Simulation summary

Pt2Ga3, (0001) film, about 10 Å thick, with Ge for the outermost Ga by PBE → density of states within about 0.2 eV of the Fermi level 0.519 states/eV per atom
tin(IV) sulfide, neutral S vacancy in a sheet, 36-atom supercell by PBEsol → height between the outermost atoms 3.334 Å, mean outward shift of the defect site's first shell of neighbours 0.090 Å, largest shift of a host atom 0.564 Å
ZrPtSi2(010) surface [Pmn2_1, No. 31], 11.5 Å thin film by PBE → density of states within about 0.2 eV of the Fermi level 0.416 states/eV per atom
HfZrS4 [P2_1/m, No. 11], Zr-site In, on 1 of 4 sublattice sites by PBE (remark: doubtful: it includes the strain energy of another functional's geometry) → substitution energy 4.67 eV